According to r²SCAN, HgPbCl6 (mercury lead chloride) [R-3] (keeping the HgSnCl6 lattice) has a lowest optical phonon at the zone centre (negative if imaginary) of 40.65 cm⁻¹.